First-principles data

| Compound | Symmetry | Functional | Volume [Å³/atom] |
|---|---|---|---|
| IrPtAg2Al4 | #99 | SevenNet-l3i5 (machine-learned potential) | 16 |